Computed values

[r2SCAN+U+rVV10] TlMnHI2 (space group P4/mmm, tetragonal): total magnetic moment per atom = 0.00 μ_B/atom
[r2SCAN] PSeS (space group Fdd2): total magnetic moment per atom = 0.00 μ_B/atom